formula & case & method & remark & ΔBE (O 1s, same atom, with defect minus without) [eV] & O 1s ΔBE, initial-state part (with defect minus without, same atom) [eV] \\
\hline
a-ZrO$_{2}$/a-Al$_{2}$O$_{3}$ stack & O atom (bonded to 3 Al at 1.80 to 1.85 Å; 4.0 Å from the defect's centre; 2.8 Å into the amorphous Al2O3 from the interface) at an O vacancy (charge +2; 0.5 Å into the amorphous Al2O3 from the interface) in a stack & PBEsol ΔSCF on HSE06 geometries & atoms' shifts narrowly missed their lab check; one small model of the interface; includes a wider rearrangement of the stack; not converged with the cell's size & 0.60 & 0.85 \\